First-principles data

Calculations on a shorted capacitor of wurtzite Al0.86B0.14N (0001) between V-ended VN(111) electrodes (8 cation planes thick, ordered alloy with zigzag chains of the rarer cation, rock-salt VN strained to fit the film, single domain, planes counted from the interface that the polarization points away from) with r2SCAN+rVV10 (remark: not checked against measurements; an interface reacted) yield an average Bader charge of the cations in cation plane 1 of 2.36 e, an average Bader charge of the cations in cation plane 2 of 2.37 e, an average Bader charge of the cations in cation plane 3 of 2.37 e, an average Bader charge of the cations in cation plane 4 of 2.37 e, an average Bader charge of the cations in cation plane 5 of 2.37 e and an average Bader charge of the cations in cation plane 6 of 2.37 e. With rev-vdW-DF2, we obtain for HCO adsorbed on Ru(0001) with an O precoverage of 5.9 nm⁻² (1.02 nm² of surface per periodic cell) a nearest-neighbour C_ads–Ru_surf distance of 2.14 Å, a nearest-neighbour O_ads–Ru_surf distance of 2.07 Å, an intra-adsorbate C–H bond length of 1.11 Å and an intra-adsorbate C–O bond length of 1.29 Å. Calculations on the gas-phase insertion HfI4 + SiF2 → Hf(SiF2I)I3 with ωB97X-D3(BJ) yield a length of the reacting Hf–I bond in the first reactant of 2.64 Å, a first-reactant Mayer bond order for the Hf–I bond that undergoes reaction of 1.26 and a q_Hirshfeld(Hf) in the first reactant of 0.39 e. Calculations on a surface Al atom (bonded to H and 3 N; level with the adsorbate-free surface's top heavy atom) beside intact adsorbed SiHCl3 on bare AlN(10-10) (coverage 1.08 per nm²) with PBEsol ΔSCF on r2SCAN+rVV10 geometries (remark: its lab check passed, but had no case like this; partly dissociated, with a bond stretched by over 18%; at best metastable, as a reacted form is lower) yield an Al 2p3/2 chemical shift referenced to the substrate's own Al 2p3/2 line of 1.10 eV. Calculations on 3C-SiC (space group F-43m) doped with 1.5×10²¹ cm⁻³ Pb occupying 3.12% of the C sites (neutral dopants on a regular lattice, r2SCAN cell of the dopant-free crystal, SOC off) with TASK on r2SCAN geometries (remark: not checked against measurements; the valence band edge is ill-defined) yield a theoretical mean energy of the second-lowest impurity band in the gap above the valence band edge of 1.08 eV, a theoretical bottom of the second impurity band from the bottom of the gap, referenced to the valence band maximum of 0.93 eV, a theoretical second-lowest in-gap impurity-band top, E − E_VBM of 1.30 eV, a filled fraction of the second-lowest in-gap dopant band of 100 %, a second-lowest in-gap impurity-band weight on Pb of 32 % and a percentage of the second-lowest in-gap impurity band on the neighbors of Pb of 20 %. With r2SCAN+rVV10, we obtain for the band of the antisymmetric C-H stretch of CH2 bonded to C and Ru (2 modes per cell) at the reacting site after the step Ru(dmbd)(CO)3 → Ru(dmbd)(CO)2* + CO* (dmbd = 2,3-dimethylbutadiene) on adsorbate-free W(110) (cell covering 1.1 square nanometres) (remark: not checked against measurements; the product may have lower forms) an integrated IR absorption intensity per cell, polarised along the surface normal of 0.4 km/mol. Calculations on the complex formed by Al on a lattice site and a Ni interstitial defect (Al_Si–Ni_i) in c-silicon (total magnetic moment 1 μB for q = 0 and 0 μB for q = -1) with DD-r2SCAN (remark: such values missed their lab check) yield a vertical emission energy for radiative capture of an electron by the defect in charge state 0 of 0.42 eV, a vertical excitation energy from the defect level to the CBM, initial charge state -1 of 0.63 eV, a vertical emission energy for recombination of a valence band hole with the defect in charge state -1 of 0.52 eV and a vertical photoionization energy for hole emission from charge state 0 of 0.73 eV. With r2SCAN, we obtain for a Zn atom (bonded to 4 O; 2.87 Å from the defect) at two interstitial H from a split H2 (charge 0; as one H on metal and a hydroxyl; the metals nearest to either H are Zn at 1.6 Å, Zn at 1.7 Å, Zn at 2.5 Å, Zn at 2.5 Å and In at 2.7 Å) in amorphous indium zinc oxide with an atomic In:Zn ratio of 1:3 (remark: such values missed their lab check; a learned potential made the glass; includes a lasting rearrangement of the glass) a ⁶⁷Zn C_Q of 23.1 MHz and a ηQ of 0.31. Calculations on the complex formed by Al incorporated on the Si sublattice and a N monovacancy (Al_Si–V_N) in β-silicon nitride (space group P6_3/m) (3-coordinate N site, mean N–Si bond length 1.74 Å, spin-only moments 1 μB (charge -1) and 0 μB (charge -2)) with HSE06 (remark: the pair isn't bound at some charges; such values missed their lab check) yield a spectral width of the emission at T = 0 K (e⁻ capture, initial q = -1) of 0.58 eV and a PL FWHM (0 K, hole capture, initial charge -2) of 0.58 eV. With transition-state theory with Eckart tunneling on PW6B95-D3(BJ)//ωB97X-D3(BJ), we obtain for the gas-phase ligand exchange NbH2F3 + AlH3 → NbH3F2 + AlH2F (remark: not checked against measurements; in ωB97M-V at 300 °C it's limited by collisions, so only an upper bound; overstated, as the saddle lies below the reactants) a log10 k_HPL at 100 °C (k in cm³/molecule/s) of -9.4, a log10 k_HPL at 200 °C (k in cm³/molecule/s) of -9.3, a log10 k_HPL at 300 °C (k in cm³/molecule/s) of -9.3 and a log10 k_HPL at 400 °C (k in cm³/molecule/s) of -9.2. With DD-PBE0 on HSE06 geometries, we obtain for the complex formed by C incorporated on the O sublattice and Ga incorporated on the Zr sublattice (C_O–Ga_Zr) in monoclinic zirconia (charge +2, spin 1/2, on the O site with 3 Zr at a mean 2.09 Å, about C1 symmetry, nucleus: Zr with 7 O at 2.05 to 2.30 Å, 3.47 Å from the atom with the most spin) (remark: the isotropic part lacks core polarization) a ⁹¹Zr anisotropic hyperfine coupling constant b (A∥ = a + 2b) of -1.51 MHz. With r2SCAN, we obtain for an O atom (bonded to 1 In, 1 Ga and 1 Zn; 3.28 Å from the defect) at interstitial H (charge -1; as H on metal; nearest metals Ga at 1.6 Å, Zn at 2.1 Å, In at 2.8 Å, Zn at 3.0 Å and Zn at 3.2 Å) in In-Ga-Zn oxide (amorphous, 1:2:1 metal atomic ratio) (remark: such values missed their lab check; a learned potential made the glass; usually not the lowest form at this charge) a C_Q (e²qQ/h) of ¹⁷O of 5.28 MHz and a ηQ of 0.18. Calculations on nitrogen outdiffusion at the platinum (111) surface (N adlayer at 10.6 at./nm² (5 at./cell), only the most weakly held atom starting below the surface, from its energetically preferred site within a depth of 2.15 Å to its preferred surface site) with r2SCAN+rVV10 on rescaled rev-vdW-DF2 geometries (remark: not checked against measurements) yield an overall ΔE‡ (no ZPE correction) of 1.53 eV. Calculations on an In atom (neighbours O at 2.08, 2.19, 2.22, 2.23, 2.25 and 2.61 Å; nearest metal Ga at 3.09 Å; 3.42 Å from the defect) at an O vacancy with one H 2.7 Å away (charge 0; as H on metal; the missing O was bonded to 2 In and 2 Ga; the metals nearest to the vacant site are In at 1.9 Å, Ga at 2.1 Å, In at 2.2 Å, Ga at 2.5 Å and Ga at 3.6 Å) in amorphous indium gallium oxide with an atomic In:Ga ratio of 2:1 with LAK on r2SCAN geometries (remark: not checked against measurements; a learned potential made the glass; the isotropic part lacks core polarization; this form is never the stable one in HSE06) yield an isotropic hyperfine parameter a for In-115 of 52.7 MHz, a smallest-magnitude eigenvalue of the In-115 hyperfine matrix of 50.8 MHz, a principal hyperfine parameter Aii of ¹¹⁵In (second largest in magnitude) of 51.0 MHz and a ¹¹⁵In HFCC (largest-magnitude principal component) of 56.4 MHz. With PBEsol, we obtain for a perovskite cell of 8 SrTiO3 units with 6 of its strontium atoms replaced by lead (one SQS supercell relaxed to zero stress, P4mm symmetry, apc ≤ bpc ≤ cpc, monodomain, fixed-strain response at T = 0 K) (remark: the same calculation in r2SCAN+rVV10 missed its lab check; the cell is polar, so this may be a frozen ferroelectric's response; omits the quantum motion that keeps real SrTiO3 non-polar) a dielectric constant along b between fields of ±1 MV/cm of 145, a change in polarization along b on applying 1 MV/cm of 12.76 μC/cm2 and a stored energy density U under an electric field of 1 MV/cm along b of 6.19 J/cm³. With HSE06-D3(BJ)//r2SCAN+rVV10, we obtain for the reaction O-H* + Ga(NMe2)3 → O-Ga(NMe2)2* + HNMe2 (first ligand exchange) on OH-covered wurtzite ZnO(0001) with 5.6 bridging OH groups per nm² (cell cross-section 1.08 nm² parallel to the surface) (remark: r2SCAN+rVV10 missed its lab check on barriers; a higher saddle may lie on the way; a more strongly bound state lies off this path; the polar slab has an unscreened field) a surface reaction barrier from the adsorbed reactant, E_act of 0.71 eV. Calculations on the etch step (*O)3Si(OH) + HF(g) + NH3(g) → (*O)3SiF + H2O(g) + NH3(g) (HF replacing OH, with NH3 as the proton's relay) on noncrystalline SiO2 with a mixed termination of Me3SiO (2.1 per nm²) and OH (2.1 per nm²) (surface Si with pre-reaction bonds to O of 1.60, 1.61, 1.62 and 1.65 Å, of which the 1.62 Å one breaks, lateral cell area 1.45 nm²) with transition-state theory on HSE06-D3(BJ)//r2SCAN+rVV10 with a ωB97M-V cluster correction (remark: r2SCAN+rVV10 missed its lab check on barriers; a proton is already shared or passed in the adsorbed state; one patch of a glass that a learned potential made; one site of one small amorphous model; the products lie above the transition state) yield a log10 of the forward rate constant (s⁻¹) at 25 °C, starting from the adsorbed reactant of -3.8, a log10 of the forward rate constant (s⁻¹) at 250 °C, starting from the adsorbed reactant of 3.3 and a log10 of the forward rate constant (s⁻¹) at 600 °C, starting from the adsorbed reactant of 7.1. With ωB97X-D3(BJ), we obtain for the gas-phase abstraction Pt(CH3)2(cod) + NH2 → Pt(CH2)(CH3)(cod) + NH3 (cod: 1,5-cyclooctadiene) an entropy of the doublet transition state relative to the separated reactants at 298 K and 1 bar of -139.4 J/(mol K) and a zero-point energy correction to the activation enthalpy from separated reactants (doublet pathway) of -1.8 kJ/mol. With r2SCAN+rVV10, we obtain for a surface Hf atom (bonded to 6 O, and to F of the adsorbate; 1.2 Å below the adsorbate-free surface's top heavy atom) beside intact adsorbed SiF4 on monoclinic HfO2(001) hydroxylated to 7.6 bridged OH groups/nm² (0.95 nm⁻² coverage) a d_min(Hf–O) of 2.04 Å, a maximum Hf–O bond length of 2.23 Å and a surface–adsorbate Hf–F bond length of 2.16 Å. With binary-encounter-Bethe (BEB) theory on G0W0 levels//ωB97X-D3(BJ), we obtain for gaseous V(OiPr)3 (name: triisopropoxovanadium) (remark: not checked against measurements) a Maxwellian-averaged ionization rate coefficient at an electron temperature of 2 eV of 8.2e-16 m³/s, a Maxwellian-averaged ionization rate coefficient at an electron temperature of 3 eV of 6.6e-15 m³/s, a Maxwellian-averaged ionization rate coefficient at an electron temperature of 5 eV of 4.4e-14 m³/s and a Maxwellian-averaged ionization rate coefficient at an electron temperature of 10 eV of 2.4e-13 m³/s. With r2SCAN with HSE06 band edges, we obtain for interstitial K in zinc-blende BP (space group F-43m) (remark: a lower state may be missing; a further charge may be stable) a maximum stable charge state of 1 e and a minimum stable charge state of 0.00 e. Calculations on the complex formed by La incorporated on the Al sublattice and a Cu interstitial defect (La_Al–Cu_i) in corundum (alumina) (most stable configuration of each charge state) with HSE06 (remark: not checked against measurements) yield a relaxation volume in charge state +1 with the Fermi level at the valence band maximum of 28.4 Å^3, a relaxation volume (charge state +1, electron reservoir at the CBM) of 36.6 Å^3, a dΔE_f/dε for (001) in-plane biaxial strain (positive in tension), q = +1, εF = 0 at the VBM of -706 meV/% and a linear coefficient of E_f(ε) for uniaxial stress in the [100] direction, ε > 0 in tension, charge state +1, εF at the VBM of -248 meV/%. With HISS, we obtain for the complex formed by Be incorporated on the Ga sublattice and Mg incorporated on the Ga sublattice (Be_Ga–Mg_Ga) in α-gallium nitride (total magnetic moment 1 μB for q = -1 and 0 μB for q = -2) (remark: the pair isn't bound at some charges; such values missed their lab check) a spectral width of the emission at T = 0 K (e⁻ capture, initial q = -1) of 0.52 eV and a PL FWHM (0 K, hole capture, initial charge -2) of 0.42 eV. Calculations on the transition state of the gas-phase ligand exchange Zr(N(CH3)2)4 + SiH2Cl2 → Zr(N(CH3)2)3Cl + SiH2ClN(CH3)2 (singlet channel, step 2 out of 2) with ωB97X-D3(BJ) yield an absolute frequency of the imaginary mode of 94 cm-1 and a Hirshfeld fragment charge (first reactant) of 0.19 e.